Calculated properties

| Formula | Space group | Case | Theory | Remark | Result |
|---|---|---|---|---|---|
| monoclinic ordered Cd0.25Zn0.75Te(010) surface | Cm | t_film = 4.4 Å | HISS+SOC | - | theoretical band gap 3.3 eV |
| tetragonal La2Y4Sn3O2 (lanthanum yttrium tin oxide) | I4/mmm | (101) surface plane, t_film = 13.7 Å | PBEsol | - | surface energy 1.0 J/m² |
| ilmenite-type ZnSnO3 | R-3 | (10-11) surface, 13.1 Å film | r2SCAN+D3(BJ)-ATM | - | ionization potential 7.0 eV |
| CoNiInSb | P21 | (100) surface, 4.9 Å film | HSE12s | - | net magnetic moment 0.8 μB per atom |
| quadruple perovskite LaCr4Cu3O12 | - | B replacing O, 1 out of 24 | r2SCAN | doubtful: a label or description may not fit the structure that was computed | mean distance from the doped site to its 3 nearest neighbours 1.866 Å |
| tetragonal NpAs2 (neptunium arsenide) | P4/nmm | (100) surface plane, t_film = 9.8 Å | r2SCAN | doubtful: it includes the strain energy of another functional's geometry | surface energy 1.2 J/m² |
| monoclinic Cs2BaCd2Se4 (cesium barium cadmium selenide) | C2/m | S replacing Se (3-fold site), 1 out of 12 | MS1 | doubtful: it includes the strain energy of another functional's geometry | substitution energy 0.1 eV |
| tetragonal SrRu2BGe2 | P4/mmm | - | revTPSS | - | density of states within about 0.4 eV of the Fermi level 0.400 states/eV per atom |
| tetragonal Fe4Pt3Ni5 intermetallic | P4/mmm | neutral Ni vacancy (next to 4 Fe, 4 Ni and 4 Pt), 48-atom supercell, referenced to the pure elements | PBEsol | - | formation energy 1.8 eV |
| Y3Co2Zn | P4/mmm | (110) surface, 7.1 Å film | r2SCAN | doubtful: it includes the strain energy of another functional's geometry | surface energy 1.4 J/m² |
| K2OsBr6 | C2/m | - | HSE06 | - | net magnetic moment 0.2 μB per atom |
| orthorhombic La5Co2Te (lanthanum cobalt telluride) | Fmmm | Ni replacing Co, 1 out of 8 | PBEsol | - | density of states within about 0.4 eV of the Fermi level 1.059 states/eV per atom |
| rhombohedral TiCoSi4 (titanium cobalt silicide) | R-3m | (11-20) surface plane, t_film = 3.6 Å | optB86b-vdW | - | work function 4.7 eV |
| Ga | - | film, in (010) orientation,, ~12 Å thick, outermost Ga replaced by In | LDA | doubtful | density of states within about 0.2 eV of the Fermi level 0.410 states/eV per atom |
| Sr2IrPdO6 | P-1 | neutral Sr vacancy, 30-atom cell | HISS | doubtful | net spin moment of the cell 7 μB; largest spin moment on one atom 1.359 μB |
| tetragonal ZrAuGa2 intermetallic | P4/mmm | Al replacing Ga, 1 out of 16 | r2SCAN+SOC | - | density of states within about 0.4 eV of the Fermi level 0.365 states/eV per atom |
| Nb3Se5 | P1 | neutral Se vacancy (site 7 of 10), 48-atom cell | HSEsol | - | theoretical gap between filled and empty levels 0.022 eV |
| rhombohedral MoSSe | R3m | two-dimensional (2D) nanosheet, 1L | rVV10 | - | mean electron effective mass 0.54 electron masses |
| triclinic BaSi7P10 | P1 | - | r2SCAN | - | formation energy -0.4 eV per atom |
| Mn3Fe4Co2Ni | Pmmm | - | PBEsol | doubtful | longitudinal speed of sound in a polycrystal 6.424 km/s; transverse speed of sound in a polycrystal 3.919 km/s; elastic Debye temperature 590.9 K |
| triclinic ordered Sb2SSe0.5Te1.5 | P1 | - | HSE06+D3(BJ) | - | theoretical widest gap near the Fermi level 0.935 eV; theoretical gap between filled and empty levels 0.935 eV |
| tetragonal TaFe2Pt intermetallic | I-4m2 | - | EAM (force field) | - | bulk modulus 219 GPa |
| tetragonal ScHfZnIn intermetallic | P4mm | - | PBEsol | - | formation energy -0.3 eV per atom |
| hexagonal ZrTiSn intermetallic | P-62m | (10-10) surface plane, t_film = 6.4 Å | r2SCAN | - | work function 3.9 eV |
| rhombohedral ScZn3InO6 (scandium zinc indium oxide) | R3m | neutral Zn vacancy (site 3 of 3), simulation box of 33 atoms | HSE06 | - | theoretical widest gap near the Fermi level 2.251 eV; theoretical gap between filled and empty levels 0.058 eV; net spin moment of the cell 2 μB; largest spin moment on one atom 0.316 μB |
| tetragonal MgCo2P2 (magnesium cobalt phosphide) | I4/mmm | Fe replacing Co, 1 out of 10 | PBEsol | - | density of states within about 0.4 eV of the Fermi level 0.541 states/eV per atom |
| monoclinic ordered In0.6Al0.4P0.8As0.2 | C2 | - | r2SCAN | - | theoretical band gap 1.8 eV |
| monoclinic Au3CuIn intermetallic | P21/c | (001) surface plane, t_film = 8.3 Å | r2SCAN | - | density of states within about 0.2 eV of the Fermi level 0.373 states/eV per atom |
| PtSSe | Cm | sheet, 2 layers | HSE06+D3 | - | mean distance to the nearest neighbour 2.416 Å; height between the outermost atoms 7.788 Å; mean spacing of the layers 5.197 Å |
| monoclinic CuNCO | P21/m | - | rev-vdW-DF2 | doubtful | lattice constant a 4.190 Å; lattice constant b 5.019 Å |
| tetragonal CaTaIr intermetallic | P4/nmm | (101) surface plane, t_film = 11.2 Å | vdW-DF-C09 | - | density of states within about 0.2 eV of the Fermi level 0.913 states/eV per atom |
| hexagonal Y3NiZn2Al3 intermetallic | P-62m | (10-10) surface plane, t_film = 12.0 Å | HSE06 | doubtful: the k-mesh, or the interpolation on it, may be too coarse | density of states within about 0.2 eV of the Fermi level 0.500 states/eV per atom |